Simulation summary

At the HSE06 level, Ac3MnGa2O9 (space group C2/m) shows a theoretical energy band gap of 2.11 eV. According to r2SCAN+rVV10, C8H9BCuF6N4 (space group P4/nbm, #125) has a m*_DOS (electrons) of 21 m₀, a conduction band effective density of states N_c at 300 K of 2.5e+21 cm^-3, an energy offset of the next same-spin conduction band of 0.44 eV, a hole effective mass of 2.1 m₀, a m_h* (DOS) of 4.1 m₀ and a 300 K effective density of valence-band states N_V of 2.1e+20 cm^-3. According to r2SCAN, V8W (space group I4/mmm) has a ⟨q_Bader⟩(V) of 0.15 e and a ⟨q_Bader⟩(W) of -1.21 e. According to r2SCAN+U+rVV10, Li2SrMnCl8 (space group P-1) has a max. atomic-sphere spin moment m_s of 3.16 μ_B.